Simulation summary

Task: estimate the r2SCAN+rVV10 result for a 2-atom Rh cluster on β-Si3N4(0001) with 6.0 Si-H and 6.0 NH per nm² (lowest-energy configuration found, surface reaction allowed) (remark: this method missed its lab check; it reacts with the surface, and a lower structure may well be missing).
Answer: energy gain per atom on clustering of isolated adatoms (positive if clustering is favorable) 0.61 eV, E/atom above the bulk metal 2.13 eV and binding energy per atom relative to free atoms (positive = bound) 3.66 eV

Task: estimate the TASK result for oxygen vacancy near the a-ZrO2/a-Al2O3 interface (layer: amorphous Al2O3, distance from interface 2: 1.1 Å, bonded atoms: 2 Al + 1 Zr) (remark: one site in one model; a metastable level in HSE06; a lower structure may be missing; the same calculation in HSE06 missed its lab check).
Answer: ε(+2/+1) − E_VBM, a-ZrO2 3.84 eV

Q: What does HSE06 on r2SCAN+rVV10 geometries give for ZrO2:Ce (Pca2₁, Ce on 9.38% of cation sites) (relaxed lattice parameters and positions (zero stress), one Zr29Ce3O64 SQS, no configurational averaging) (remark: not checked against measurements)?
A: The calculated band gap (counting any defect levels) is 3.9 eV.

Q: What does PBE0-D3(BJ)//ωB97X-D3(BJ) give for the vapor-phase elimination of atomic Cl from ZrCl3(OSiH3) to give ZrCl2(OSiH3) (remark: not checked against measurements)?
A: The BDE(0 K) is 4.95 eV.

Q: What does rev-vdW-DF2 give for Ta(NH3)I2 on N-terminated ε-TaN(10-11) (remark: some starts fell apart, so it may be short-lived)?
A: The Bader charge on the adsorbate (net) is 0.37 e, the work function shift on adsorption at 1 adsorbate per 1.12 nm² is -0.87 eV and the wavenumber of the stiffest harmonic adsorbate mode is 3449 cm-1.

Task: estimate the DFT (PBEsol) result for diffusion of the Al vacancy along the Σ7 (321)[-111] symmetric tilt grain boundary in CsCl-type RuAl (remark: not checked against measurements).
Answer: energy barrier to migration along [-111] 2.75 eV and energy barrier to migration along [1-45] 2.97 eV

Task: estimate the r2SCAN + harmonic transition-state theory result for silicon dangling bond with two Si neighbors and one O neighbor, near the interface of a HfO2/SiO2 bilayer on Si(001) (0.6 Å into the Si from interface 1, the upper (001) face of Si against SiO2, total charge 0, reaction: Si• + H2 → Si-H + H) (remark: one path at one site in one model; the released atom ends up bonded, not free; only H's modes are counted; no tunnelling; the same calculation in HSE06 missed its lab check).
Answer: kH/kD for the forward reaction at 125 °C 5.2, kH/kD for the forward reaction at 400 °C 3.0, reverse H/D kinetic isotope effect at 125 °C 3.6 and reverse H/D kinetic isotope effect at 400 °C 2.2

Q: What does rev-vdW-DF2 give for an adlayer of acac on Mo(111) (1.55 nm² cell, acac: acetylacetonate) (remark: lies above a mixture of thinner and denser layers in rev-vdW-DF2)?
A: The surface work function at 1.3 adsorbates/nm² is 3.41 eV and the mean Bader charge per adsorbate at 1.3 per nm² is -1.62 e.

Task: estimate the ωB97X-D3(BJ) result for gaseous AlCl(NHtBu)⁻ (singlet, anion of: (tert-butylamido)chloroaluminium).
Answer: Al–Cl distance 2.321 Å, Al–N distance 1.853 Å and Cl-Al-N bond angle 93 °

Q: What does DFT (r2SCAN) give for Ni at the [1-100](11-21) STGB in hcp Ru (tilt axis [1-100], boundary plane (11-21)) (solute replacing Ru at the GB plane, 0.84 nm² of boundary per solute atom) (remark: this method missed its lab check)?
A: The impurity segregation energy with respect to the substitutional position in bulk Ru (negative = attractive) is -0.34 eV.

Task: estimate the r2SCAN+rVV10 result for the etch step (*O)SiF3 + CHF3(g) → *OCHF2 + SiF4(g) (CHF3 breaking the last Si-O back bond; once the site has reacted with 1 HF) on amorphous SiO2 with an areal fluorine density of 4.1 atoms/nm² (four-coordinate Si site, Si-F = 1.56/1.57/1.57 Å and Si-O = 1.61 Å in the initial state, 1.61 Å bond dissociates, 1.45 nm² periodic cell) (remark: one patch of a glass that a learned potential made; one site of one small amorphous model; the surface is metastable, as it has a lower form).
Answer: interatomic distance between the newly bonded O and C atoms in the product 1.37 Å

Q: What does a collision-limit estimate on CCSD(T)//PBE0-D3(BJ) give for the gas-phase reaction [InH2(NEtMe)]2 → 2 InH2(NEtMe) (remark: not checked against measurements)?
A: The log₁₀ of the upper-bound high-pressure-limit rate coefficient in s⁻¹ at 200 °C is -3.0, the log₁₀ of the upper-bound high-pressure-limit rate coefficient in s⁻¹ at 300 °C is 1.0 and the log₁₀ of the upper-bound high-pressure-limit rate coefficient in s⁻¹ at 400 °C is 3.8.

Q: What does r2SCAN+rVV10 give for an F atom (in F5W; bonded to W, and to W of the surface; one of 4 alike) of the adsorbed product of the step WF6 → WF5* + F* on bare W(110) slab (0.88 nm⁻² coverage) (remark: the product may have lower forms)?
A: The F–W bond length is 1.98 Å, the bond length between adsorbate F and surface W is 2.20 Å and the height z (z = 0 at the top heavy atom of the adsorbate-free surface) is 2.2 Å.

Q: What does DFT (r2SCAN) give for Ti migration by the vacancy mechanism in CuAl2 (I4/mcm) (on Al's site, paired with a vacancy of Al)?
A: The Bader atomic charge of titanium in the transition-state configuration is 1.18 e, the magnetic moment of Ti at the transition state is 0.83 μB, the saddle-point relaxation volume is -3.4 Å3, the d_min(Ti-Cu) at the TS is 2.46 Å and the d_min(Ti-Al) at the TS is 2.78 Å.

Q: What does PBE0-D3(BJ)//ωB97X-D3(BJ) give for gaseous n-C3F7 (name: heptafluoropropyl radical)?
A: The adiabatic ionization potential is 9.18 eV.

Task: estimate the DFT (r2SCAN) result for an O atom (bonded to 1 In and 2 Ga; 2.51 Å from the defect) at an O vacancy holding one H (charge -1; as H on metal; the missing O was bonded to 2 In, 1 Ga and 1 Zn; nearest metals Zn at 1.8 Å, In at 1.8 Å, Ga at 1.9 Å, In at 2.7 Å and Ga at 3.3 Å) in non-crystalline InGaZnO4 formed by cooling at 270 kelvin per picosecond (remark: such values missed their lab check; a learned potential made the glass; it may ionize in a larger cell; metals trap two of the electrons, and in HSE06 such forms are almost never as stable as charge +1; includes a lasting rearrangement of the glass; the sign means little, as η is near 1).
Answer: ¹⁷O NMR quadrupolar coupling parameter C_Q -4.73 MHz and asymmetry parameter of the nuclear quadrupole interaction 0.99

Task: estimate the hybrid DFT (HSE06) result for an interface-adjacent O vacancy for o-Hf0.5Zr0.5O2(100) on a-SiO2 (0.7 Å from interface 1 on the o-Hf0.5Zr0.5O2 side, site with 1 Hf and 1 Zr neighbours) (remark: one site in one model).
Answer: net spin moment, q = +1 1 μB, shortest Zr-Hf internuclear distance across the vacancy with the defect in charge state +1 3.62 Å and largest atomic Hirshfeld spin population, on Zr, charge state +1 0.45 μB

Q: What does HSE06-D3(BJ)//r2SCAN+rVV10 give for the reaction SiMe2(nBu)(NMe2) → SiMe2(nBu)* + NMe2* (SiMe2(nBu)(NMe2) = butyl(dimethylamino)dimethylsilane) on a-Al2O3 (7.2 OH/nm²) (2.22 nm² supercell) (remark: r2SCAN+rVV10 missed its lab check on barriers; one patch of a glass that a learned potential made; the slab has a lower form)?
A: The activation energy Ea referenced to the adsorbed state is 1.63 eV and the transition-state energy relative to the separated reactants is 0.16 eV.

Q: What does DFT (r2SCAN) give for an O atom (bonded to 3 In and 1 Zn; 3.04 Å from the defect) at interstitial H (charge +1; as a hydroxyl; nearest metals Zn at 2.5 Å, In at 2.6 Å, In at 2.9 Å, In at 3.1 Å and Ga at 3.2 Å) in amorphous In-Ga-Zn-O (In:Ga:Zn = 4:2:3) (remark: such values missed their lab check; a learned potential made the glass)?
A: The ¹⁷O NMR quadrupolar coupling parameter C_Q is 2.03 MHz and the asymmetry parameter of the nuclear quadrupole interaction is 0.62.

Q: What does ωB97M-V//ωB97X-D3(BJ) give for gaseous nPrCOOH (name: butyric acid)?
A: The IP_vert is 10.56 eV.

Task: estimate the ωB97M-V/C-PCM//B3LYP-D4 result for H3PO4 + GeH2(OH)(SiH3) → H2O + P(O)(OH)2(OGeH2SiH3) (in water) (1 M in pure H2O, no dissociation, no explicit solvent waters) (remark: checked against only a few measurements).
Answer: ΔG_rxn at 25 °C -11.0 kJ mol⁻¹

Q: What does ωB97M-V/SMD//B3LYP-D4 with 12 explicit outer waters give for [Zn(NH3)6]²⁺ in aqueous solution (octahedral, S = 0)?
A: The sum of IAO charges on the outer-shell water molecules is 0.15 e.

Q: What does PBE0-D3(BJ) give for the gas-phase reaction SiCl3(OtBu) → SiCl3(OH) + Me2C=CH2 (remark: not checked against measurements)?
A: The ΔH_rxn at 298 K is 70.6 kJ mol⁻¹ and the ΔS_rxn at 298 K and 1 bar is 186 J/(mol K).

Task: estimate the PBEsol on rescaled r2SCAN geometries result for a freestanding 1.84 nm (111) film of CoSi2 (Fm-3m, no. 225) (18 atomic layers thick, terminated on each side by Si 0.77 Å above the next Co plane before relaxation, ordered top-side N adsorption at 8.2×10¹⁴ atoms/cm², [10-1] transport at 300 K) (remark: not checked against measurements).
Answer: Sharvin conductance per width GSh/W at a Fermi-level offset of -0.2 eV 16.8 G₀/nm, Sharvin conductance per width GSh/W at a Fermi-level offset of -0.1 eV 15.5 G₀/nm, Sharvin conductance per width GSh/W at a Fermi-level offset of +0.1 eV 14.7 G₀/nm and Sharvin conductance per width GSh/W at a Fermi-level offset of +0.2 eV 13.6 G₀/nm

Task: estimate the r2SCAN+rVV10 result for nonpolar layered hexagonal GaN in which the layers are held flat, calcium substitutes for 12.5% of the cations and 4.17% of the nitrogen sites are left empty to compensate (relaxed lattice parameters and positions (zero stress), one Ga42Ca6N46 SQS, no configurational averaging).
Answer: cell volume per cation 23.15 Å3 and c/a ratio 1.383

Q: What does DD-PBE0 give for interstitial H in amorphous In-Ga-Zn oxide (In:Ga:Zn = 2:3:1) (remark: a learned potential made the glass; not checked against measurements)?
A: The σ[ε(+1/-1)] over sites (q = -1: hydride only) is 0.24 eV.

Q: What does ωB97M-V/C-PCM//B3LYP-D4 with no outer waters and a literature proton hydration energy give for the dissociation C2H2O4 ⇌ C2HO4⁻ + H⁺ in water (ligand, in any protonation state: oxalate) (remark: the same calculation in ωB97M-V/SMD missed its lab check)?
A: The acid ionization constant (pK_a) at 25 °C is -1.1.

Task: estimate the B2GP-PLYP-D3(BJ)//ωB97X-D3(BJ) result for gaseous MoCpCl2 (name: dichloro(cyclopentadienyl)molybdenum) (remark: not checked against measurements).
Answer: IP_vert 7.44 eV, adiabatic ionization potential 7.11 eV, vertical electron affinity EA_v 1.56 eV, adiabatic EA 1.77 eV and vertical photodetachment energy of the anion 1.94 eV

Task: estimate the HSE06-D3(BJ)//r2SCAN+rVV10 result for the reaction SiH3CH3(g) → SiH2CH3* + H* (dissociative adsorption) at the two atoms of one dimer (bare Si and bare Si) on clean Si(001)-2×1, calculated in a cell of four dimers (1.18 nm² cell) (remark: r2SCAN+rVV10 missed its lab check on barriers).
Answer: Ea (relative to the adsorbed state) 0.34 eV, transition-state energy relative to the separated reactants -0.40 eV, activation energy of the reverse reaction 2.03 eV and overall energy barrier (largest rise from any state to a later one) 0.34 eV

Q: What does PBE0-D3(BJ)//ωB97X-D3(BJ) give for the gas-phase dissociative electron attachment e⁻ + AuMe(CO) → Au(CO) + CH3⁻ (remark: not checked against measurements)?
A: The thermodynamic threshold (T = 0 K) is 3.47 eV.

Task: estimate the r2SCAN+rVV10 result for germanium (100) surface, initially bare with p(2×2) buckled dimers, with 12.5 × 10¹⁴ O atoms/cm² adsorbed (1.28 nm² surface cell) (remark: a rebuilt layer, which a real surface needn't reach).
Answer: pre-modification mean Bader charge of surface Ge that becomes bonded to 2 added O -0.01 e, mean net atomic charge (Bader) after modification, surface Ge with 2 added O neighbours 1.27 e, mean Ge–Ge back-bond length before modification, for back bonds that stay intact, surface Ge bonded to 2 of the added O 2.488 Å and mean bond distance from surface Ge carrying 2 added O to its back-bonded Ge neighbors, intact bonds, after modification 2.445 Å

Task: estimate the optB88-vdW//rev-vdW-DF2 result for CCNH(a) → CCN(a) + H(a) on NiSi(111)-Ni/Si (remark: not checked against measurements).
Answer: ΔEr (each adsorbed species calculated separately) -0.19 eV